DFT results

bixbyite In2O3, Hg-on-In substitution (Hg_In), charge 0, spin 1/2, on the In site with 6 O at a mean 2.19 Å, about C2 symmetry, nucleus: In with 6 O at 2.11 to 2.22 Å, 4.17 Å from the atom with the most spin, mean of 2 alike | HSE06 (remark: the isotropic part lacks core polarization) | isotropic ¹¹⁵In hyperfine coupling a -23.9 MHz | axial ¹¹⁵In hyperfine coupling b (A∥ = a + 2b) -0.50 MHz